| crystal | space group | system | lab value | theory | result |
|---|---|---|---|---|---|
| LiNi$_{8}$Ga$_{3}$O$_{16}$ | C2 | - | - | r2SCAN+U | volumetric mass density 5.70 g/cm³; energy relative to competing phases 28 meV/atom; density of states at the Fermi energy 0.05 per eV per atom |
| PdGeTe3 | R-3m | no spin | - | r2SCAN+rVV10 | volumetric mass density 7.21 g/cm³; E$_{coh}$ per atom 3.43 eV per atom; density of states at the Fermi energy 0.595 per eV per atom |
| K$_{5}$Pd$_{7}$Sc$_{5}$Te$_{19}$ | P3m1 | - | - | r2SCAN+rVV10 | volumetric mass density 6.00 g/cm³; energy relative to competing phases 29 meV/atom; E$_{coh}$ per atom 3.86 eV per atom; density of states at the Fermi energy 0.24 per eV per atom |
| Ru2PtZn2Ga4 | I4/mmm | - | - | r²SCAN | volumetric mass density 10.58 g/cm³; E$_{coh}$ per atom 3.97 eV per atom; density of states at the Fermi energy 0.334 per eV per atom |
| Sr11Ta3O18 | P321 | - | - | r²SCAN | volumetric mass density 6.00 g/cm³; energy relative to competing phases 38 meV/atom; E$_{coh}$ per atom 6.08 eV per atom |
| MgNi$_{8}$Zn$_{11}$Ge$_{4}$ | P1 | - | - | r2SCAN+rVV10 | volumetric mass density 8.00 g/cm³; energy relative to competing phases 43 meV/atom; E$_{coh}$ per atom 3.37 eV per atom; density of states at the Fermi energy 0.30 per eV per atom |
| Zn$_{3}$BeTe$_{4}$ | Cmcm | - | - | r2SCAN+rVV10 | volumetric mass density 5.32 g/cm³; energy relative to competing phases 74 meV/atom; E$_{coh}$ per atom 2.81 eV per atom |
| Sr$_{3}$Nd$_{8}$Ni$_{8}$Sb$_{8}$Te$_{3}$ | Imm2 | - | - | r2SCAN+rVV10 | volumetric mass density 7.12 g/cm³; energy relative to competing phases 54 meV/atom |
| MnAg3In2 | Pm | - | - | PBEsol | volumetric mass density 9.42 g/cm³; energy relative to competing phases 149 meV/atom; density of states at the Fermi energy 0.29 per eV per atom |
| lanthanum disilicate (La$_{2}$Si$_{2}$O$_{7}$) | P-1 | - | La2Si2O7 (type G (pseudo-orthorhombic, P21/n), P21/c): density = 4.61 g/cm³ (powder, 293 K, pycnometer) | r²SCAN | volumetric mass density 4.91 g/cm³; E$_{coh}$ per atom 6.80 eV per atom |
| Ca2BN2H | P4/nmm | - | Ca2BN2H (orthorhombic, Pnma): density = 2.365 g/cm³ (calculated from X-ray cell) | r²SCAN | volumetric mass density 2.53 g/cm³; energy relative to competing phases 98 meV/atom; E$_{coh}$ per atom 4.82 eV per atom |
| Cs$_{2}$SiTe$_{3}$ | P4$_{2}$/m | - | - | r2SCAN+rVV10 | volumetric mass density 4.02 g/cm³; energy relative to competing phases 35 meV/atom; E$_{coh}$ per atom 3.12 eV per atom |
| ZrHgCd | Pnma | - | - | r²SCAN | volumetric mass density 10.54 g/cm³; E$_{coh}$ per atom 2.57 eV per atom; density of states at the Fermi energy 0.539 per eV per atom |
| KTl$_{3}$Cr$_{2}$V$_{2}$Cl$_{10}$F$_{2}$ | P1 | - | - | r²SCAN | volumetric mass density 4.27 g/cm³; energy relative to competing phases 28 meV/atom; E$_{coh}$ per atom 3.62 eV per atom |
| Ba6ZnAl9 | P3m1 | - | - | r²SCAN | volumetric mass density 4.01 g/cm³; energy relative to competing phases 3 meV/atom; E$_{coh}$ per atom 3.17 eV per atom; density of states at the Fermi energy 0.23 per eV per atom |
| CsMg$_{2}$RhTa$_{3}$O$_{11}$(OH) | P-1 | - | - | r²SCAN | volumetric mass density 6.63 g/cm³; energy relative to competing phases 48 meV/atom; E$_{coh}$ per atom 6.09 eV per atom |
| Mg$_{2}$Sn$_{2}$AsP$_{3}$ | C2 | - | - | r2SCAN+rVV10 | volumetric mass density 3.71 g/cm³; energy relative to competing phases 2 meV/atom; E$_{coh}$ per atom 3.44 eV per atom |
| SrSbO$_{3}$ | P2$_{1}$/c | - | - | r²SCAN | volumetric mass density 5.97 g/cm³; energy relative to competing phases 128 meV/atom; E$_{coh}$ per atom 4.77 eV per atom |
| Ta$_{4}$Nb$_{2}$Al$_{7}$ | R-3m | - | - | r²SCAN | volumetric mass density 8.69 g/cm³; energy relative to competing phases 42 meV/atom; E$_{coh}$ per atom 5.72 eV per atom; density of states at the Fermi energy 0.61 per eV per atom |
| Gd3O(CO3)3(OH) | C2 | - | - | r²SCAN | volumetric mass density 5.71 g/cm³; energy relative to competing phases 39 meV/atom; E$_{coh}$ per atom 6.27 eV per atom |
| Ca$_{5}$Pd$_{2}$Ga | I4/mcm | - | - | r²SCAN | volumetric mass density 3.70 g/cm³; energy relative to competing phases -9 meV/atom; E$_{coh}$ per atom 3.24 eV per atom; density of states at the Fermi energy 0.27 per eV per atom |
| double perovskite Ba2ScNbO6 | Fm-3m | - | - | r²SCAN | volumetric mass density 6.04 g/cm³; energy relative to competing phases -88 meV/atom; E$_{coh}$ per atom 6.58 eV per atom |
| Cu4GeS2F4 | P4/mnc | - | - | r2SCAN+rVV10 | volumetric mass density 4.01 g/cm³; E$_{coh}$ per atom 3.85 eV per atom |
| ordered WTe$_{0.5}$Se$_{1.5}$ | P-6m2 | - | - | r2SCAN+rVV10 | volumetric mass density 9.23 g/cm³; energy relative to competing phases 36 meV/atom; E$_{coh}$ per atom 5.02 eV per atom |
| LuSiO$_{3}$ | P4$_{1}$2$_{1}$2 | - | - | r²SCAN | volumetric mass density 6.81 g/cm³; energy relative to competing phases 126 meV/atom; E$_{coh}$ per atom 6.74 eV per atom |
| LaTiTaO6 | P312 | - | - | r²SCAN | volumetric mass density 6.32 g/cm³; energy relative to competing phases 21 meV/atom; E$_{coh}$ per atom 7.19 eV per atom |
| AgZn$_{2}$(AsO$_{4}$)$_{2}$ | P-1 | - | - | r²SCAN | volumetric mass density 5.22 g/cm³; energy relative to competing phases -5 meV/atom; E$_{coh}$ per atom 3.93 eV per atom |
| Nb$_{3}$IrB$_{4}$ | P-6m2 | - | - | r²SCAN | volumetric mass density 9.63 g/cm³; energy relative to competing phases 109 meV/atom; E$_{coh}$ per atom 7.09 eV per atom; density of states at the Fermi energy 0.43 per eV per atom |
| Ag$_{5}$Sb$_{4}$O$_{12}$ | R3m | - | - | r²SCAN | volumetric mass density 7.19 g/cm³; energy relative to competing phases 59 meV/atom; E$_{coh}$ per atom 3.83 eV per atom; density of states at the Fermi energy 0.12 per eV per atom |
| Ni5Rh2Ga | P4/mmm | - | - | r²SCAN | volumetric mass density 9.94 g/cm³; energy relative to competing phases 78 meV/atom; E$_{coh}$ per atom 4.75 eV per atom; density of states at the Fermi energy 0.95 per eV per atom |
| Ta$_{4}$BSe$_{8}$ | R3m | - | - | r²SCAN | volumetric mass density 8.54 g/cm³; energy relative to competing phases 176 meV/atom; E$_{coh}$ per atom 5.16 eV per atom |
| Li$_{2}$CdSiO$_{4}$ | Pmn2$_{1}$ | - | - | r²SCAN | volumetric mass density 4.15 g/cm³; E$_{coh}$ per atom 4.92 eV per atom |